## 4H polytype of SiC (P6₃mc) with antimony substituted for 6.25% of its carbon atoms (3.0×10²¹ dopants per cm³), periodic array of neutral dopants, site beside 4 Si (hexagonal), at the undoped r2SCAN lattice, site symmetry 3m, no spin-orbit coupling
LAK on r²SCAN geometries results
remark: not checked against measurements; another form is close in energy, and other methods may prefer it; the valence band edge is ill-defined
calculated mean energy of the lowest minority-spin Sb p level in the gap (above the valence band edge): 0.00 eV
calculated bottom of the lowest minority-spin Sb p level in the gap (above the valence band edge): -0.72 eV
calculated top of the lowest minority-spin Sb p level in the gap (above the valence band edge): 0.43 eV
filling of the lowest minority-spin Sb p level in the gap: 100 %
share on Sb of the lowest minority-spin Sb p level in the gap: 37 %